Calculated properties

1. cleavage of the Si–Sb bond between SiF3 and SbH2 by HF2⁻ (aq), cluster model of antimony-doped Si, associative attack at 1 molar etchant, with 3 more water molecules included explicitly: ωB97M-V/SMD//B3LYP-D4 (remark: this method missed its lab check) electronic energy of the fourth transition state relative to the separated reactants (H transfer) -69.2 kJ/mol, electronic energy of the product complex relative to the separated reactants -189.7 kJ/mol
2. splitting of the Ge–N bond of GeF3-NH2 (a molecular model of the oxidised surface of germanium nitride) on reaction with HCl in water, associative reaction path, 1 M etchant as a preformed complex, 3 added explicit waters: ωB97M-V/SMD//B3LYP-D4 (remark: this method missed its lab check) electronic energy of the fourth transition state relative to the separated reactants (Ge-N breaks and 3 H transfers) -64.1 kJ/mol, electronic energy of the product complex relative to the separated reactants -146.2 kJ/mol